formula, symmetry, method, remark, result
ordered Ba₀.₇₅Sr₀.₂₅Mg₂, R3m, r2SCAN, -, CIELAB lightness L* 84; CIELAB a* 7; CIELAB b* 10; chroma C* 12
Ti3NiAl2O, Fd-3m, r2SCAN, -, principal component of the electric field gradient at the oxygen site -0.64 ×10²¹ V/m²; ηQ(O) 0.00; absolute value of the nuclear quadrupole coupling constant of oxygen 0.399 MHz; max. NQR freq. (O) 0.120 MHz
Sr₁₀Al₂ClF₂₅, Fd3̄m, r2SCAN, -, average net Bader charge per Sr atom 1.73 e; average net Bader charge per Al atom 2.63 e; average net Bader charge per Cl atom -0.83 e; average net Bader charge per F atom -0.87 e
MnPdSb₆, C2/m, r2SCAN+rVV10, -, Mn 3d PDOS at EF (states/eV/Mn atom) 0.71; Pd 4d PDOS at EF (states/eV/Pd atom) 0.27; Sb 5s PDOS at EF (states/eV/Sb atom) 0.064; Sb 5p PDOS at EF (states/eV/Sb atom) 0.32
Sr₂CaAg₂Al₇, R3̄m, r2SCAN, -, mean Bader basin volume V_Bader of Sr 19.1 Å3; mean Bader basin volume V_Bader of Ca 15.1 Å3; mean Bader basin volume V_Bader of Ag 26.5 Å3; mean Bader basin volume V_Bader of Al 21.4 Å3
CuNiS₄, C2/c, r2SCAN+rVV10, -, Cu 3d PDOS at EF (states/eV/Cu atom) 0.31; Ni 3d PDOS at EF (states/eV/Ni atom) 0.52; S 3p PDOS at EF (states/eV/S atom) 0.32
Sc3Co2Zn, P4/mmm, r2SCAN, -, net magnetic moment μ 0.00 μB/atom
Y4Pd2Ga5, P2/m, r2SCAN, -, elastic tensor component C11 143 GPa; elastic tensor component C12 56.8 GPa; elastic tensor component C13 58.9 GPa; elastic tensor component C22 86.5 GPa; elastic tensor component C23 65.7 GPa; elastic tensor component C33 132 GPa
AgBiFe₂O₆(O₂), P1, r2SCAN+U, -, electron DOS effective mass 9.6 mₑ; effective density of states at the conduction band edge at 300 K 7.4e+20 cm^-3; energy offset of the next same-spin conduction band 0.11 eV; hole effective mass mp* 3.5 mₑ; hole DOS mass mdh 3.6 mₑ; effective density of states in the valence band at 300 K 1.7e+20 cm^-3
C₆H₁₆Cl₂GeP₂, C2/c, HSE06, -, "theoretical smallest direct band-gap energy Eg,dir 4.71 eV; theoretical band gap in the presence of spin-orbit coupling 4.67 eV"
Eu₃BiV₄O₁₆, C222, r2SCAN, -, me* along a 13 mₑ
Zr3Co2RhGa3, P-62m, r2SCAN, "metallic, and in good metals electrons carry most of the heat", "B/G 2.26; longitudinal sound velocity 5.41 km s⁻¹; vt 2.85 km s⁻¹; average sound speed v_avg 3.19 km s⁻¹; Debye characteristic temperature 377 K; κph,min 0.97 W/(m·K)"
BaPt2Sb2, P21/m, r2SCAN, -, E_form -0.90 eV per atom
Sr₂Ag₄Ga₃Ge, P4̄m2, r2SCAN, -, worst-axis ρ0λ 57.7 ×10⁻¹⁶ Ω m²
Rb2Hg7, P-3m1, r2SCAN, -, small-sphere absorption in water over the 400–700 nm range 16 μm²/μm³; small-sphere absorption in water over the 700–1350 nm range 13 μm²/μm³
C₇H₁₄N₂O₄, P1̄, r2SCAN+rVV10, -, band-gap shift per unit pressure 76.4 meV/GPa; theoretical ∂Eg/∂(ln V) -1.14 eV; theoretical hydrostatic deformation potential of the lowest direct gap (dE/d ln V) -1.18 eV; hydrostatic bulk modulus 14.9 GPa
Zr₃Ni₄Si₄, Immm, r2SCAN, -, unscreened Drude plasma frequency ħω_p 1.85 eV; lowest of the three principal unscreened plasma energies 1.17 eV; lowest-energy plasmon 19.18 eV; solar absorptance at zero transmittance 47 %; daylight transmission at 10 nm thickness 24 %; hyperbolic window width 0.00 eV
ScPdGa₂, Cmcm, r2SCAN, -, interband ε2 at 0.5 eV 40; interband ε2 at 0.75 eV 25; interband ε2 at 1 eV 29; interband ε2 at 1.25 eV 30; interband ε2 at 1.5 eV 25; interband ε2 at 2 eV 20
LiVMoO4Cl, P21/m, r2SCAN+U, -, principal component of the electric field gradient at the lithium site 0.134 ×10²¹ V/m²; ηQ(Li) 0.71; absolute value of the nuclear quadrupole coupling constant of lithium 0.130 MHz; max. NQR freq. (Li) 0.070 MHz; principal component of the electric field gradient at the vanadium site 5.67 ×10²¹ V/m²; ηQ(V) 0.04
Hf₂Ni₃Si, P6₃/mmc, r2SCAN, -, E_form -0.66 eV per atom
Pd2AuIn, Pmma, r2SCAN, -, dNN(Pd–In) 2.72 Å; dNN(Pd–Au) 2.81 Å
HfV₂Ni₉, P4/mmm, r2SCAN, -, largest sphere-integrated spin magnetisation 1.15 μB
Ba₃Bi₄O, P2₁/c, r2SCAN+rVV10, -, elastic tensor component C46 -2.3 GPa
HfPd₃Pt₄, Immm, r2SCAN, -, dNN(Pd–Pt) 2.78 Å; dNN(Hf–Pd) 2.79 Å; NN Pt–Pt separation 2.79 Å
LaSnOS₂, P4/nmm, r2SCAN, -, interband ε2 at 0.5 eV 0.93; interband ε2 at 0.75 eV 0.92; interband ε2 at 1 eV 0.89; interband ε2 at 1.25 eV 2.0; interband ε2 at 1.5 eV 3.7; interband ε2 at 2 eV 5.0
BaPdGaGe₂, I4̄m2, r2SCAN, -, interband ε2 at 3 eV 11; interband ε2 at 5 eV 7.9
Pb2Cl3F, C2/m, r2SCAN+rVV10, -, electron mass 4° off the a-axis 0.43 mₑ; electron effective mass along b 0.93 mₑ; electron effective mass in a direction tilted 4 degrees from the perpendicular to the ab plane 3.0 mₑ
BaMgGeS₄, P2₁/m, r2SCAN+rVV10, -, shear modulus G 21.0 GPa; E 53.3 GPa; transverse contraction ratio 0.27; calculated density 3.57 g/cm^3; hydrostatic bulk modulus 37.3 GPa; AU 0.84
Ba3Au4P2, C2/m, r2SCAN+rVV10, -, elastic tensor component C11 96.9 GPa; elastic tensor component C12 43.5 GPa; elastic tensor component C13 43.6 GPa; elastic tensor component C22 130 GPa; elastic tensor component C23 45.4 GPa; elastic tensor component C33 101 GPa
beta-NaSn, -, r2SCAN, -, NN Sn–Sn separation 2.99 Å; dNN(Na–Sn) 3.33 Å
Ni2Pt3Zn, P4/mmm, r2SCAN, -, dNN(Ni–Pt) 2.61 Å; dNN(Pt–Zn) 2.67 Å
SrCa₂Mg₃, P4/mmm, r2SCAN, -, reflectivity at 450 nm 58 %; reflectivity at 550 nm 62 %; reflectivity at 633 nm 57 %; reflectivity at 650 nm 57 %